Task: estimate the DFT-PBEsol result for the solute Pb on the (110) surface of Mo in Im-3m (unreconstructed, with the step along [1-11], on the vicinal (5 4 -1) surface with terraces 11.5 Å wide, one Pb per 8.1 Å of step, with Pb in place of a top-layer Mo atom in the terrace's middle).
Answer: z − z(unrelaxed terrace) 0.70 angstrom and d_min(Pb-Mo) 2.89 angstrom

Q: What does DFT-PBEsol give for atomic chlorine adsorbed on the (111) surface of Rh in Fm3̄m (Cl* on the fcc site in the middle of the terrace (CN = 3 to terrace Rh), one adsorbate per 8.0 Å step length, non-reconstructed (332) vicinal slab, 12.3 Å terraces, close-packed B-step with a triangular microfacet)?
A: The z − z(unrelaxed terrace) is 1.77 angstrom and the d_min(Cl-Rh) is 2.39 angstrom.

Task: estimate the DFT-PBEsol result for the Pt solute atom at the (100) surface of Cu in Fm3̄m (Pt embedded in the topmost layer midway between steps, replacing one Cu, Pt–Pt spacing 7.6 Å parallel to the steps, which run along [011] between 11.4 Å terraces on non-reconstructed vicinal (9 1̄ 1)).
Answer: z − z(unrelaxed terrace) 0.04 angstrom and d_min(Pt-Cu) 2.55 angstrom

Task: estimate the DFT-PBEsol result for the In solute atom at the (111) surface of Co in Fm3̄m (unreconstructed vicinal (332) surface, close-packed B-type steps (triangular microfacet), terrace width 11.3 Å, In adatom in an fcc hollow site on the terrace, one per 7.3 Å of step length).
Answer: z − z(unrelaxed terrace) 2.18 angstrom and d_min(In-Co) 2.64 angstrom